Simulation summary

Crystal, Symmetry, Functional, Result
rhombohedral Be₉NbTa₂, #166, r2SCAN meta-GGA, interband ε2 (3 eV) 18; interband ε2 (5 eV) 8.1
monoclinic Al₆Ga₂Hf, #12, r2SCAN meta-GGA, states at the Fermi level per eV per atom of its element (Hf 5d) 0.79; states at the Fermi level per eV per atom of its element (Ga 4s) 0.054; states at the Fermi level per eV per atom of its element (Ga 4p) 0.21; states at the Fermi level per eV per atom of its element (Al 3p) 0.19